| compound | case | method | remark | result |
|---|---|---|---|---|
| amorphous phase of In-Ga-Zn-O with 1:2:1 cation stoichiometry | Ga atom (neighbours O at 1.81, 1.83 and 1.86 Å; H at 1.61 Å; nearest metal Ga at 2.82 Å; 1.61 Å from the defect) at an O vacancy holding two H (charge 0; as two H on metals; the missing O was bonded to 2 Ga and 1 Zn; nearest metals Zn at 1.7 Å, Ga at 1.9 Å, Ga at 2.1 Å, Ga at 3.1 Å and Zn at 3.3 Å) | r2SCAN | not checked against measurements; a learned potential made the glass; with the core hole its sign may differ | initial-state Ga 1s binding-energy shift (relative to its element's mean in the defect-free film) 0.06 eV; initial-state Ga 1s binding-energy shift (relative to the same atom without the defect) 0.06 eV |
| a-GaZnO (Ga:Zn = 1:1) | Ga atom (bonded to 4 O; 3.69 Å from the defect) at an O vacancy holding one H (charge -1; as H on metal; the missing O was bonded to 2 Ga and 1 Zn; nearest metals Ga at 1.9 Å, Zn at 2.1 Å, Ga at 2.6 Å, Zn at 3.0 Å and Zn at 3.1 Å) | r2SCAN | not checked against measurements; a learned potential made the glass; metals trap two of the electrons; without the cell's charged background, about 0.2 eV higher per unit of positive charge; with the core hole its sign may differ | initial-state Ga 1s binding-energy shift (relative to its element's mean in the defect-free film) 0.36 eV; initial-state Ga 1s binding-energy shift (relative to the same atom without the defect) -0.33 eV |
| amorphous Ga-Zn oxide (Ga:Zn = 1:2) | Ga atom (bonded to 4 O and 1 H; to 4 O without the defect; 1.92 Å from the defect) at an O vacancy holding two H (charge +2; as one H on metal and a hydroxyl; the missing O was bonded to 2 Ga and 1 Zn; nearest metals Ga at 1.9 Å, Ga at 1.9 Å, Ga at 2.9 Å, Zn at 3.0 Å and Zn at 3.3 Å) | r2SCAN | not checked against measurements; a learned potential made the glass; without the cell's charged background, about 0.2 eV higher per unit of positive charge; with the core hole its sign may differ | initial-state Ga 1s binding-energy shift (relative to its element's mean in the defect-free film) 0.79 eV; initial-state Ga 1s binding-energy shift (relative to the same atom without the defect) 0.31 eV |
| amorphous phase of In-Ga-Zn-O with 3:2:1 cation stoichiometry | Ga atom (neighbours O at 1.83, 1.83 and 1.84 Å; H at 1.57 Å; nearest metal Ga at 2.96 Å; 1.57 Å from the defect) at interstitial H (charge -1; as H on metal; nearest metals Ga at 1.6 Å, Zn at 1.8 Å, Ga at 2.9 Å, Ga at 3.2 Å and In at 3.4 Å) | r2SCAN | not checked against measurements; a learned potential made the glass; usually not the lowest form at this charge; without the cell's charged background, about 0.2 eV higher per unit of positive charge; with the core hole its sign may differ | initial-state Ga 1s binding-energy shift (relative to its element's mean in the defect-free film) -0.06 eV; initial-state Ga 1s binding-energy shift (relative to the same atom without the defect) -0.02 eV |
| amorphous In-Ga oxide (In:Ga = 3:1) | Ga atom (neighbours O at 1.83, 1.83, 1.84 and 1.87 Å; nearest metal Ga at 3.14 Å), defect-free, quenched sample 6 | r2SCAN | not checked against measurements; a learned potential made the glass | initial-state Ga 1s binding-energy shift (relative to its element's mean in the defect-free film) -0.06 eV |
| amorphous phase of In-Ga-Zn-O with 2:3:1 cation stoichiometry | Ga atom (bonded to 4 O; to 5 O without the defect; 2.13 Å from the defect) at interstitial H (charge -1; as a hydroxyl; nearest metals Ga at 2.1 Å, Ga at 2.3 Å, In at 2.4 Å, Zn at 2.7 Å and Zn at 3.2 Å) | r2SCAN | not checked against measurements; a learned potential made the glass; the structure isn't a minimum in HSE06; metals trap two of the electrons, and in HSE06 such forms are almost never as stable as charge +1; without the cell's charged background, about 0.2 eV higher per unit of positive charge; with the core hole its sign may differ | initial-state Ga 1s binding-energy shift (relative to its element's mean in the defect-free film) 0.38 eV; initial-state Ga 1s binding-energy shift (relative to the same atom without the defect) 0.12 eV |
| a-InGaO (In:Ga = 1:2) | Ga atom (bonded to 4 O; 3.10 Å from the defect) at interstitial H (charge -1; as a hydroxyl; nearest metals Ga at 2.4 Å, Ga at 2.6 Å, In at 2.6 Å, Ga at 2.7 Å and In at 3.0 Å) | r2SCAN | not checked against measurements; a learned potential made the glass; metals trap two of the electrons, and in HSE06 such forms are almost never as stable as charge +1; without the cell's charged background, about 0.2 eV higher per unit of positive charge; with the core hole its sign may differ | initial-state Ga 1s binding-energy shift (relative to its element's mean in the defect-free film) -0.06 eV; initial-state Ga 1s binding-energy shift (relative to the same atom without the defect) -0.10 eV |
| a-InGaO (In:Ga = 1:1) | Ga atom (bonded to 4 O; 2.82 Å from the defect) at an O vacancy holding one H (charge +1; as H on metal; the missing O was bonded to 1 In and 2 Ga; nearest metals Ga at 1.9 Å, In at 2.3 Å, Ga at 2.8 Å, In at 3.5 Å and In at 3.6 Å) | r2SCAN | not checked against measurements; a learned potential made the glass; without the cell's charged background, about 0.2 eV higher per unit of positive charge; with the core hole its sign may differ | initial-state Ga 1s binding-energy shift (relative to its element's mean in the defect-free film) -0.27 eV; initial-state Ga 1s binding-energy shift (relative to the same atom without the defect) -0.12 eV |